Calculated properties

SiO$_2$(101) surface (α-cristobalite) bearing 4.9 OH/nm² as single silanols, reaction O-Co(C5H5)* + H2O → O-Co(OH)* + CpH (co-reactant's ligand exchange; following O-H* + CoCp2 → O-Co(C5H5)* + CpH; the grafted Co is bonded to one O and one OH of the surface), 1.63 nm² surface cell / r2SCAN+rVV10 (remark: the reference surface isn't in its lowest form; the reference surface relaxed to a lower form) / TS distance between the H and C atoms that become bonded 1.31 angstrom / TS distance between the Co and O atoms that become bonded 1.88 angstrom / TS bond length of the O–H bond that is cleaved 1.35 angstrom / length of the shortest of 5 scissile Co–C bonds in the TS geometry 2.27 angstrom / length of the longest of 5 scissile Co–C bonds in the TS geometry 3.35 angstrom / lower bound on ν‡ (imaginary mode, absolute value) 995 cm⁻¹
(0001) surface of β-Si$_3$N$_4$ covered by 6.0 NH$_2$ and 6.0 NH per nm², reaction N-H* + MgCp2 → N-Mg(C5H5)* + CpH (first ligand exchange), 1.50 nm² surface cell / r2SCAN+rVV10 / TS distance between the H and C atoms that become bonded 1.26 angstrom / TS distance between the Mg and N atoms that become bonded 2.03 angstrom / TS bond length of the N–H bond that is cleaved 1.62 angstrom / length of the shortest of 5 scissile Mg–C bonds in the TS geometry 2.51 angstrom / length of the longest of 5 scissile Mg–C bonds in the TS geometry 3.05 angstrom / lower bound on ν‡ (imaginary mode, absolute value) 515 cm⁻¹